## Li2RbSb [R3m]
PBEsol results
c33: 33.93 GPa
c44: 0.75 GPa
ν (Hill average): 0.306

## Pt3Au2 [P-3m1]
PBEsol results
c33: 313.4 GPa
c44: 22.93 GPa
ν (Hill average): 0.404
vL (polycrystal): 3.831 km/s
isotropic aggregate VS: 1.535 km/s
Debye temperature (elastic): 206.3 K

## Ti3Mo5 [P-4m2]
PBEsol results
c33: 318.1 GPa
c44: 35.55 GPa
ν (Hill average): 0.382
vL (polycrystal): 5.773 km/s
isotropic aggregate VS: 2.520 km/s
Debye temperature (elastic): 341.1 K

## AgCuGa2O4 [P-6m2]
PBEsol+U results
c33: 453.6 GPa
c44: 18.60 GPa
ν (Hill average): 0.352

## Al3AgIr2Zr3 [P-62m]
PBEsol results
c33: 177.7 GPa
c44: 95.74 GPa
ν (Hill average): 0.313
vL (polycrystal): 5.263 km/s
isotropic aggregate VS: 2.746 km/s
Debye temperature (elastic): 353.0 K

## ZnCo2Ge2 [P-3m1]
PBEsol results
c33: 350.8 GPa
c44: 53.98 GPa
ν (Hill average): 0.316
vL (polycrystal): 5.430 km/s
isotropic aggregate VS: 2.819 km/s
Debye temperature (elastic): 398.3 K

## Sc3PdGa3Ge2 [P-62m]
PBEsol results
c33: 181.1 GPa
c44: 76.96 GPa
ν (Hill average): 0.303
vL (polycrystal): 5.077 km/s
isotropic aggregate VS: 2.699 km/s
Debye temperature (elastic): 348.9 K

## ZrVCN [R-3m]
PBEsol results
c33: 465.6 GPa
c44: 147.0 GPa
ν (Hill average): 0.268
vL (polycrystal): 8.493 km/s
isotropic aggregate VS: 4.780 km/s
Debye temperature (elastic): 725.5 K

## CuRuTi4 [P4/mmm]
PBEsol results
c33: 192.8 GPa
c44: 86.61 GPa
direction-averaged ωp: 3.824 eV
in-plane Drude plasma frequency: 4.311 eV
Drude plasma frequency for light polarized along c: 2.590 eV
bulk resistivity × MFP, directional mean: 12.81 10⁻¹⁶ Ω m²

## Co4WMoHf6 [I4/mmm]
BEEF-vdW results
c33: 268.1 GPa
c44: 54.49 GPa
ν (Hill average): 0.339
vL (polycrystal): 4.285 km/s
isotropic aggregate VS: 2.118 km/s
Debye temperature (elastic): 276.9 K

## Ga3InCd2O8 [R-3m]
PBEsol results
c33: 302.6 GPa
c44: 47.15 GPa
ν (Hill average): 0.348
vL (polycrystal): 5.905 km/s
isotropic aggregate VS: 2.854 km/s
Debye temperature (elastic): 417.2 K

## ZrAuZn4 [P6/mmm]
PBEsol results
c33: 187.2 GPa
c44: 37.19 GPa
direction-averaged ωp: 5.245 eV
in-plane Drude plasma frequency: 4.671 eV
Drude plasma frequency for light polarized along c: 6.238 eV
bulk resistivity × MFP, directional mean: 11.95 10⁻¹⁶ Ω m²

## InZnSr4 [P4/mmm]
PBEsol results
c33: 29.40 GPa
c44: 14.67 GPa
direction-averaged ωp: 3.284 eV
in-plane Drude plasma frequency: 3.431 eV
Drude plasma frequency for light polarized along c: 2.969 eV
bulk resistivity × MFP, directional mean: 23.43 10⁻¹⁶ Ω m²

## ordered PbS0.8Se0.2 [I4/mmm]
PBEsol results
c33: 146.0 GPa
c44: 19.12 GPa
ν (Hill average): 0.267
vL (polycrystal): 3.594 km/s
isotropic aggregate VS: 2.026 km/s
Debye temperature (elastic): 225.8 K

## HfNiAl5 [P4/mmm]
PBEsol results
c33: 210.9 GPa
c44: 54.56 GPa
ν (Hill average): 0.263
vL (polycrystal): 6.042 km/s
isotropic aggregate VS: 3.424 km/s
Debye temperature (elastic): 451.5 K

## InZn2Ca [P4/mmm]
vdW-DF-cx results
c33: 75.34 GPa
c44: 42.56 GPa
ν (Hill average): 0.246
vL (polycrystal): 4.044 km/s
isotropic aggregate VS: 2.348 km/s
Debye temperature (elastic): 281.5 K